Computed values

Cu7Co (I4/mmm) / r2SCAN meta-GGA / net magnetization: 0.00 μB/atom
Zr3Ru3GeSi2 (P-62m) / r2SCAN meta-GGA / average volume per atom: 16.1 Å^3/atom